compound, case, theory, remark, KE_⊥ of the departing fragment at 13.51 fs [eV], KE_⊥ of the departing fragment at 26.5 fs [eV], KE_⊥ of the departing fragment at 39.99 fs [eV], KE_⊥ of the departing fragment at 53.78 fs [eV], KE_⊥ of the departing fragment at 73.38 fs [eV], KE_⊥ of the departing fragment at 93.4 fs [eV]
reconstructed bare monoclinic HfO2(001) with O then replaced by 2 Cl at 0.9 per nm², "recoil ejection of HfCl from the surface, outward-normal kick to HfCl (4× Hf-O surface bonds, Hf at −1.77 Å relative to the highest atom), 1.06 nm² cell area, 0 K, one trajectory, 20.65 eV recoil, fragment comprising the kicked atoms and ligands that remained bound to them, less any that dissociated", r2SCAN molecular dynamics, "may be off, as the trajectory didn't conserve energy well", 18.53, 15.57, 12.68, 10.06, 7.08, 5.61